Simulation summary

[scalar-relativistic Hartree-Fock] isolated neutral Ar–Ge diatomic system, zero of energy at infinitely separated atoms, lowest electronic state obtained (remark: not checked against measurements): interaction energy (1.8 Å apart) = 5.108 eV, interaction energy (2 Å apart) = 2.618 eV, interaction energy (2.2 Å apart) = 1.383 eV, interaction energy (2.4 Å apart) = 0.742 eV, interaction energy (2.6 Å apart) = 0.398 eV, interaction energy (2.8 Å apart) = 0.212 eV
[scalar-relativistic CCSD(T)] an isolated pair of neutral Ru and Cd atoms, lowest electronic state found, relative to the separate atoms (remark: not checked against measurements): interaction energy (2.6 Å apart) = -0.395 eV
[scalar-relativistic PBE0] isolated neutral Rb–Ba diatomic system, zero of energy at infinitely separated atoms, lowest electronic state obtained (remark: not checked against measurements): interaction energy (2.4 Å apart) = 3.503 eV, interaction energy (2.6 Å apart) = 2.124 eV, interaction energy (2.8 Å apart) = 1.355 eV, interaction energy (3 Å apart) = 0.886 eV, interaction energy (3.25 Å apart) = 0.513 eV, interaction energy (3.5 Å apart) = 0.287 eV
[scalar-relativistic Hartree-Fock] isolated neutral Cl–Bi diatomic system, zero of energy at infinitely separated atoms, lowest electronic state obtained (remark: not checked against measurements; lacks spin-orbit coupling, which matters here): interaction energy (1 Å apart) = 181.2 eV, interaction energy (1.1 Å apart) = 122.6 eV, interaction energy (1.2 Å apart) = 83.75 eV, interaction energy (1.3 Å apart) = 57.05 eV, interaction energy (1.4 Å apart) = 38.38 eV, interaction energy (1.5 Å apart) = 25.29 eV
[scalar-relativistic ωB97M-V] an isolated pair of neutral Os and Pt atoms, lowest electronic state found, relative to the separate atoms (remark: not checked against measurements; lacks spin-orbit coupling, which matters here): interaction energy (1.8 Å apart) = 3.274 eV, interaction energy (2 Å apart) = -1.241 eV, interaction energy (2.2 Å apart) = -2.558 eV
[scalar-relativistic PBE0] isolated neutral Cl–Se diatomic system, zero of energy at infinitely separated atoms, lowest electronic state obtained (remark: not checked against measurements): interaction energy (0.2 Å apart) = 10750.7 eV, interaction energy (0.25 Å apart) = 6594.4 eV, interaction energy (0.3 Å apart) = 4272.0 eV, interaction energy (0.35 Å apart) = 2918.5 eV, interaction energy (0.4 Å apart) = 2089.6 eV, interaction energy (0.45 Å apart) = 1543.9 eV
[scalar-relativistic PBE0] isolated neutral H–Cr diatomic system, zero of energy at infinitely separated atoms, lowest electronic state obtained (remark: not checked against measurements): interaction energy (1.2 Å apart) = -0.141 eV, interaction energy (1.3 Å apart) = -1.119 eV
[scalar-relativistic CCSD(T)] isolated neutral Mg–Y diatomic system, zero of energy at infinitely separated atoms, lowest electronic state obtained (remark: not checked against measurements): interaction energy (0.25 Å apart) = 5517.9 eV, interaction energy (0.3 Å apart) = 3597.0 eV, interaction energy (0.35 Å apart) = 2459.0 eV, interaction energy (0.4 Å apart) = 1756.8 eV, interaction energy (0.45 Å apart) = 1299.5 eV, interaction energy (0.5 Å apart) = 976.3 eV
[scalar-relativistic LDA] an isolated pair of neutral Sc and Sb atoms, lowest electronic state found, relative to the separate atoms (remark: not checked against measurements): interaction energy (1.2 Å apart) = 74.13 eV, interaction energy (1.3 Å apart) = 49.19 eV, interaction energy (1.4 Å apart) = 32.27 eV, interaction energy (1.5 Å apart) = 20.91 eV, interaction energy (1.6 Å apart) = 13.25 eV, interaction energy (1.8 Å apart) = 4.002 eV
[scalar-relativistic PBE0] an isolated pair of neutral Mo and Ta atoms, lowest electronic state found, relative to the separate atoms (remark: not checked against measurements): interaction energy (0.35 Å apart) = 10255.3 eV, interaction energy (0.4 Å apart) = 7023.8 eV, interaction energy (0.45 Å apart) = 4916.7 eV, interaction energy (0.5 Å apart) = 3456.0 eV, interaction energy (0.6 Å apart) = 1816.4 eV, interaction energy (0.7 Å apart) = 1030.4 eV
[scalar-relativistic MP2] isolated neutral In–Hg diatomic system, zero of energy at infinitely separated atoms, lowest electronic state obtained (remark: not checked against measurements): interaction energy (1.5 Å apart) = 39.88 eV, interaction energy (1.6 Å apart) = 25.93 eV, interaction energy (1.8 Å apart) = 10.85 eV, interaction energy (2 Å apart) = 4.371 eV, interaction energy (2.2 Å apart) = 1.569 eV, interaction energy (2.4 Å apart) = 0.365 eV
[scalar-relativistic Hartree-Fock] an isolated pair of neutral Ca and Ga atoms, lowest electronic state found, relative to the separate atoms (remark: not checked against measurements): interaction energy (1.8 Å apart) = 6.709 eV, interaction energy (2 Å apart) = 3.566 eV, interaction energy (2.2 Å apart) = 1.785 eV, interaction energy (2.4 Å apart) = 0.828 eV, interaction energy (2.6 Å apart) = 0.332 eV
[scalar-relativistic Hartree-Fock] isolated neutral Li–O diatomic system, zero of energy at infinitely separated atoms, lowest electronic state obtained (remark: not checked against measurements): interaction energy (0.6 Å apart) = 42.02 eV, interaction energy (0.7 Å apart) = 28.73 eV, interaction energy (0.8 Å apart) = 19.30 eV, interaction energy (0.9 Å apart) = 11.28 eV, interaction energy (1 Å apart) = 5.993 eV, interaction energy (1.1 Å apart) = 2.658 eV
[scalar-relativistic LDA] isolated neutral Xe–Hg diatomic system, zero of energy at infinitely separated atoms, lowest electronic state obtained (remark: not checked against measurements): interaction energy (2.6 Å apart) = 0.937 eV, interaction energy (2.8 Å apart) = 0.410 eV, interaction energy (3 Å apart) = 0.137 eV, interaction energy (3.25 Å apart) = -0.016 eV, interaction energy (3.5 Å apart) = -0.067 eV, interaction energy (3.75 Å apart) = -0.074 eV
[scalar-relativistic LDA] an isolated pair of neutral Ca and Hf atoms, lowest electronic state found, relative to the separate atoms (remark: not checked against measurements): interaction energy (0.7 Å apart) = 595.1 eV, interaction energy (0.8 Å apart) = 355.5 eV, interaction energy (0.9 Å apart) = 217.6 eV
[scalar-relativistic LDA] isolated neutral As–Au diatomic system, zero of energy at infinitely separated atoms, lowest electronic state obtained (remark: not checked against measurements): interaction energy (0.35 Å apart) = 8937.9 eV, interaction energy (0.4 Å apart) = 6138.7 eV, interaction energy (0.45 Å apart) = 4333.2 eV, interaction energy (0.5 Å apart) = 3093.0 eV, interaction energy (0.6 Å apart) = 1621.4 eV, interaction energy (0.7 Å apart) = 912.7 eV